rev-vdW-DF2 gives the band of the Si-O stretch of OH bonded to Si (mixed with the bend of OH bonded to Si; motion of the slab's own bonds; the lower in wavenumber of 2 such; 2 modes per cell) at the reacting site after the step O-H* + HfCp2Me2 → O-Hf(C5H5)2Me* + CH4 on hydroxylated α-cristobalite SiO2(101) (single silanols, 4.9 OH/nm²) (1.6 nm² cell) (remark: such values missed their lab check in r2SCAN+rVV10; the product may have lower forms) an intensity-weighted band centre (harmonic) of 874 1/cm.

r²SCAN+rVV10 gives a gain peak (mostly the O-H stretch of hydrogen-bonded OH bonded to two Al) in the infrared difference spectrum (after less before, reacting groups only, field normal to the surface, 20 cm-1 line width) of the step O-SiMe3* + TiCl4 → O-TiCl3* + SiMe3Cl (earlier: SiMe3(NMe2) binds at O-H and loses NMe2 as HNMe2) on OH-terminated α-Al2O3(0001) with 15.3 bridging OH nm⁻² (1.4 nm² cell) (remark: such values missed their lab check in r2SCAN+rVV10; the product may have lower forms) a harmonic frequency of 3729 1/cm.

DFT-r2SCAN gives Ge on the In site paired with Si on the In site in cubic In2O3 (charge +2, C1 symmetry, further mode above the host's phonon bands: the only one, largest on an O with 1 Ge, 3 In and 2 O as neighbours) a harmonic vibrational frequency of 656 1/cm.

r²SCAN+rVV10 predicts that the band of the antisymmetric N-H stretch of weakly hydrogen-bonded NH2 bonded to Hf and Si (the lower in wavenumber of 2 such; one mode per cell) at the reacting site after the step N-H* + N-Hf(NH2)3* → (N)2Hf(NH2)2* + NH3 (earlier: HfCl4 binds at N-H and loses Cl as HCl, then NH3 replaces the grafted group's Cl with NH2, releasing HCl (three times)) on β-Si3N4(0001) with 6.0 NH2/nm² and 6.0 NH/nm² (1.5 nm² cell) (remark: such values missed their lab check in r2SCAN+rVV10; the product may have lower forms) has a harmonic frequency of 3498 1/cm and a harmonic wavenumber ν̃ of the deuterated analogue (D instead of H) of 2574 1/cm.

r²SCAN+rVV10 predicts that the band of the Hf-O stretch of O bonded to two Hf (mixed with the antisymmetric Hf-O stretch of O bonded to four Hf; one mode per cell) at the reacting site after the step O-H* + Hf(OMe)4 → O-Hf(OMe)3* + MeOH on hydroxylated (-111) surface of monoclinic HfO2 with 2.3 terminal OH/nm² and 2.3 bridging OH/nm² (1.3 nm² cell) (remark: such values missed their lab check in r2SCAN+rVV10; the product may have lower forms) has a harmonic frequency of 547 1/cm and a harmonic wavenumber ν̃ of the deuterated analogue (D instead of H) of 534 1/cm.

DFT-r2SCAN predicts that Ti on the Si site paired with an interstitial O atom in 4H-SiC [#186] (4H polytype, charge +1, Cs symmetry, local vibrational mode: the 2nd highest of 2, mostly of atoms other than the defect's O) (remark: may lie within the host's longitudinal optical band) has a harmonic vibrational frequency of 970 1/cm.

r²SCAN+rVV10 predicts that the band of the antisymmetric N-C stretch of CH3 bonded to N (2 modes per cell) at the reacting site after the step Si-H* + HfCp(NMe2)3 → Si-Hf(C5H5)(NMe2)2* + HNMe2 on H-saturated Si(100)-2×1 (two H per dimer, one on each Si) (1.2 nm² cell) (remark: the product may have lower forms) has an intensity-weighted band centre (harmonic) of 1172 1/cm.

HSE06 at r²SCAN's lattice predicts that Cd on the Ga site paired with O on the P site in zinc blende GaP [#216] (charge 0, C3v symmetry, local vibrational mode: the only one, in a phonon gap) (remark: its lab check passed, but had no case like this) has a harmonic mode frequency ω (64-site supercell, Brillouin zone sampled at one point) of 301 1/cm.

PBEsol at r²SCAN's lattice gives F on the O site paired with Si on the La site in hexagonal La2O3 (charge 0, at a 4-fold site of O, C1 but nearly Cs symmetry, local vibrational mode: the highest of 2) (remark: its lab check passed, but had no case like this) a harmonic vibrational frequency of 630 1/cm.

PBEsol at r²SCAN's lattice predicts that Si on the Ge site paired with Y on the Ge site in alpha-quartz GeO2 (charge -1, C1 symmetry, local vibrational mode: the highest of 7, mainly a stretch of O-Si) (remark: its lab check passed, but had no case like this; the structure may be metastable in r2SCAN) has a harmonic vibrational frequency of 1030 1/cm.

DFT-PBEsol gives the band of the bend of OH bonded to two Zn (the lower in wavenumber of 2 such; one mode per cell) at the reacting site after the step O-H* + Si(OEt)4 → O-Si(OEt)3* + EtOH on a-InGaZnO4 surface at a coverage of 6.9 OH/nm² (1.2 nm² cell) (remark: such values missed their lab check in r2SCAN+rVV10; one small patch, and a learned potential made the glass; the product may have lower forms) a harmonic frequency of 867 1/cm.

rev-vdW-DF2 predicts that the band of the antisymmetric deformation of CH3 bonded to three Mo (the higher in wavenumber of 2 such; one mode per cell) at the reacting site before the step Me* → CH2* + H* (earlier: Me is adsorbed alone) on clean Mo(110) (1.1 nm² cell) (remark: such values missed their lab check in r2SCAN+rVV10) has a harmonic frequency of 1300 1/cm.